Calculated properties

| Formula | Symmetry | Theory | Energy of mixing from BaSnZr2O6 and BaSnHf2O6 in the Pmm2 structure [meV/atom] |
|---|---|---|---|
| BaSnHfZrO6 | Fmm2 | GGA-PBEsol | 0.389 |